Calculated properties

PtFeLaGe2 (I-4m2), +3% biaxial strain parallel to (001)
functional: PBEsol
calculated band gap: 0.00 eV